First-principles data

At the DFT (PBEsol) level, K2ThCu2S4 [C2/m, #12] (under biaxial strain of +1% in the (100) plane) shows a min. optical phonon freq. at Γ (imag. as negative) of 68.48 cm⁻¹.